{"formula": "TiRhAl2", "sg": "P4/mmm", "xc": "MACE-MPA-0 (machine-learned potential)", "formation energy [eV/atom]": -0.65}
{"formula": "VNbCN", "sg": "Pmm2", "xc": "MACE-MPA-0 (machine-learned potential)", "formation energy [eV/atom]": -0.58}
{"formula": "In2AlP2As", "sg": "I-4m2", "xc": "vdW-DF-C09", "formation energy [eV/atom]": -0.29}
{"formula": "Nb2CSi", "sg": "P-6m2", "xc": "r2SCAN", "formation energy [eV/atom]": -0.36}
{"formula": "Pd2AuAgSn", "sg": "P3m1", "xc": "PBEsol", "formation energy [eV/atom]": -0.19}
{"formula": "NaN3", "sg": "R-3m", "xc": "PET-MAD-S 1.6 (machine-learned potential)", "formation energy [eV/atom]": -0.18, "experiment": "formation enthalpy = 22 kJ/mol (298 K)"}
{"formula": "BeWO4", "sg": "F-43m", "xc": "r2SCAN", "formation energy [eV/atom]": -2.49}
{"formula": "Mg3PbSe4", "sg": "P-43m", "xc": "rev-vdW-DF2", "formation energy [eV/atom]": -0.94}
{"formula": "TiRu2Ta", "sg": "P4/mmm", "xc": "PBEsol", "formation energy [eV/atom]": -0.53}
{"formula": "ScInAlN3", "sg": "P3m1", "xc": "MACE-MPA-0 (machine-learned potential)", "formation energy [eV/atom]": -0.91}
{"formula": "ordered In0.5Al0.5P0.5Sb0.5", "sg": "P3m1", "xc": "LAK", "remark": "doubtful: it includes the strain energy of another functional's geometry", "formation energy [eV/atom]": -0.25}
{"formula": "Nowotny–Juza LiMgAs", "xc": "PBEsol+D3", "formation energy [eV/atom]": -0.80}
{"formula": "Ru3Cu", "sg": "P-6m2", "xc": "MACE-MPA-0 (machine-learned potential)", "formation energy [eV/atom]": 0.15}
{"formula": "HfScCo4Si4", "sg": "Cmmm", "xc": "LDA", "formation energy [eV/atom]": -0.87}
{"formula": "Pd2AuInSn", "sg": "P3m1", "xc": "r²SCAN+SOC", "remark": "doubtful: it includes the strain energy of another functional's geometry", "formation energy [eV/atom]": -0.41}
{"formula": "zinc-blende BP", "sg": "F-43m", "xc": "PET-OMat-S (machine-learned potential)", "formation energy [eV/atom]": -0.42, "experiment": "formation enthalpy = -27.6 kcal/mol (cubic, 298 K)"}
{"formula": "B2AsN", "sg": "P-4m2", "xc": "PET-OMat-S (machine-learned potential)", "formation energy [eV/atom]": 0.10}
{"formula": "Ta2WN3", "sg": "P-62m", "xc": "r2SCAN", "formation energy [eV/atom]": -1.00}
{"formula": "YRu2Si2", "sg": "I4/mmm", "xc": "LDA", "formation energy [eV/atom]": -0.92}
{"formula": "Nb2W2CN", "sg": "P4mm", "xc": "r2SCAN", "formation energy [eV/atom]": -0.62}
{"formula": "AlInSe2", "sg": "I4/mcm", "xc": "PET-OMAD-S (machine-learned potential)", "formation energy [eV/atom]": -0.22}
{"formula": "TaWMoC2", "sg": "R3m", "xc": "PBEsol", "formation energy [eV/atom]": -0.17}
{"formula": "HfTaVC2", "sg": "R3m", "xc": "PET-OMAD-S (machine-learned potential)", "formation energy [eV/atom]": -0.61}
{"formula": "NbCu", "sg": "P6_3/mmc", "xc": "PBEsol", "formation energy [eV/atom]": 0.58}
{"formula": "CaMg2Bi2", "sg": "P-3m1", "xc": "PBEsol", "formation energy [eV/atom]": -0.57}
{"formula": "ordered Hf0.5Ti0.5N", "sg": "R-3m", "xc": "vdW-DF-cx", "remark": "doubtful: it includes the strain energy of another functional's geometry", "formation energy [eV/atom]": -2.16}
{"formula": "Al3P2Sb", "sg": "P3m1", "xc": "LDA", "formation energy [eV/atom]": -0.39}
{"formula": "GaBAs2", "sg": "P-4m2", "xc": "PBEsol", "formation energy [eV/atom]": 0.01}
{"formula": "CdIn", "sg": "Fd-3m", "xc": "r2SCAN", "formation energy [eV/atom]": 0.08}
{"formula": "TaTiNbN3", "sg": "I4mm", "xc": "vdW-DF-cx", "remark": "doubtful: it includes the strain energy of another functional's geometry", "formation energy [eV/atom]": -1.65}
{"formula": "Ti2HfC3", "sg": "I4/mmm", "xc": "r2SCAN", "remark": "doubtful: it includes the strain energy of another functional's geometry", "formation energy [eV/atom]": -1.02}
{"formula": "CoRhAl3", "sg": "P3m1", "xc": "PBEsol", "formation energy [eV/atom]": -0.62}